First-principles data

According to SevenNet-0 (machine-learned potential), ZnHgSTe (#115) has a bulk modulus of 45 GPa. At the DFT-LDA level, ZrRb₂Cl₄Br₂ (1 0 1) (#87) (11.9 Å thin film) shows an ionization potential of 6.8 eV. At the EV93 level, Ga₂Ti₂Mg (1 0 0) (#127) (10.4 Å thin film) shows a work function of 3.4 eV. At the r2SCAN+rVV10 level, Al₂Sr₂O₅ (#46) shows a computed band gap of 3.6 eV.